* tetragonal MnCo₂Fe₉ [P4/mmm, No. 123]: DFT-PBEsol (remark: doubtful) D_calc 9.146 g/cm3, mean nearest-neighbour distance 2.423 Å, lattice constant a 3.438 Å, unit-cell parameter c 10.38 Å, average of the 12 shortest interatomic distances from the Fe site 2.436 Å
* rhombohedral KNa₂P [R3m, No. 160]: hybrid DFT (HSE06) D_calc 1.590 g/cm3, mean nearest-neighbour distance 2.972 Å, lattice constant a 4.934 Å, unit-cell parameter c 17.24 Å, average of the 11 shortest interatomic distances from the K site 3.644 Å
* NbCrPt6 [P4/mmm]: DFT-PBEsol D_calc 18.23 g/cm3, mean nearest-neighbour distance 2.761 Å, lattice constant a 3.917 Å, unit-cell parameter c 7.809 Å, average of the 12 shortest interatomic distances from the Nb site 2.762 Å
* rhombohedral ZnAl₄Sb₄Te [R3m, No. 160]: DFT-PBEsol D_calc 4.495 g/cm3, mean nearest-neighbour distance 2.645 Å, lattice constant a 4.352 Å, unit-cell parameter c 53.24 Å, average of the 4 shortest interatomic distances from the Zn site 2.658 Å
* monoclinic Ti₄Se₅S₃ [Pm, No. 6]: r2SCAN+D3(BJ) D_calc 4.464 g/cm3, mean nearest-neighbour distance 2.462 Å, lattice constant a 6.023 Å, b lattice parameter 3.481 Å, unit-cell parameter c 12.26 Å, lattice angle β of the conventional cell 98.92 deg
* tetragonal Ge₄SSeTe₂ [P-4m2, No. 115]: DFT-PBEsol D_calc 5.533 g/cm3, mean nearest-neighbour distance 2.638 Å, lattice constant a 5.028 Å, unit-cell parameter c 7.796 Å, average of the 4 shortest interatomic distances from the Ge site 2.740 Å
* ZrPt2Sn [P42/mmc]: DFT (r2SCAN) D_calc 13.21 g/cm3, mean nearest-neighbour distance 2.845 Å, lattice constant a 6.797 Å, unit-cell parameter c 6.528 Å, d_avg (Sn site to first-shell neighbours) 3.074 Å
* rhombohedral YAgO₂ [R-3m, No. 166]: DFT (r2SCAN) D_calc 5.761 g/cm3, mean nearest-neighbour distance 2.112 Å, lattice constant a 3.503 Å, unit-cell parameter c 18.61 Å, average of the 6 shortest interatomic distances from the Y site 2.276 Å
* Sc6Zn6In2Sn [C2/m]: DFT (r2SCAN) D_calc 5.811 g/cm3, mean nearest-neighbour distance 2.700 Å, lattice constant a 7.868 Å, b lattice parameter 13.61 Å, unit-cell parameter c 5.409 Å, lattice angle β of the conventional cell 94.37 deg
* rhombohedral Zr₂IrNi₃ [R-3m, No. 166]: DFT (r2SCAN) D_calc 10.50 g/cm3, mean nearest-neighbour distance 2.605 Å, lattice constant a 4.891 Å, unit-cell parameter c 12.62 Å, average of the 6 shortest interatomic distances from the Ni site 2.475 Å
* orthorhombic La₂MnO₄ [Fmmm, No. 69]: DFT (r2SCAN) D_calc 6.702 g/cm3, mean nearest-neighbour distance 2.144 Å, lattice constant a 5.538 Å, b lattice parameter 5.540 Å, unit-cell parameter c 12.81 Å, average of the 4 shortest interatomic distances from the Mn site 1.958 Å
* trigonal Mo₂TiS₂Se₄ [P-3m1, No. 164]: r2SCAN+rVV10 D_calc 5.727 g/cm3, mean nearest-neighbour distance 2.503 Å, lattice constant a 3.350 Å, unit-cell parameter c 18.49 Å, average of the 6 shortest interatomic distances from the Mo site 2.551 Å
* triclinic Fe₃Co₆Ni₂Pd₄ [P1, No. 1]: DFT-PBEsol D_calc 9.925 g/cm3, mean nearest-neighbour distance 2.498 Å, lattice constant a 4.443 Å, b lattice parameter 4.446 Å, unit-cell parameter c 10.51 Å
* alpha-ThSi2-type lanthanum disilicide: DFT-PBEsol D_calc 5.135 g/cm3, mean nearest-neighbour distance 2.604 Å, lattice constant a 4.279 Å, unit-cell parameter c 13.78 Å, average of the 12 shortest interatomic distances from the La site 3.204 Å; vs measured: density = 5 g/cm³ (tetragonal, ThSi2 type), a = 4.318, c = 13.84 Å (Cc (ThSi2 type))
* tetragonal BaLa₅Se₈ [I-4, No. 82]: DFT (r2SCAN) D_calc 6.236 g/cm3, mean nearest-neighbour distance 3.059 Å, lattice constant a 9.222 Å, unit-cell parameter c 9.166 Å, average of the 9 shortest interatomic distances from the Se site 3.297 Å
* Mn7Ga2O6 [C2/m]: DFT (r2SCAN) D_calc 5.592 g/cm3, mean nearest-neighbour distance 2.072 Å, lattice constant a 17.40 Å, b lattice parameter 2.960 Å, unit-cell parameter c 7.406 Å, lattice angle β of the conventional cell 105.1 deg